Formula & Symmetry & Case & Functional & Change in distance of the outermost Sc atoms from the slab midplane on relaxation [Å] \\
\hline
orthorhombic Sc3 Te1 & Cmcm, No. 63 & (021) facet, Sc termination above ScTe & DFT-r2SCAN & -0.31 \\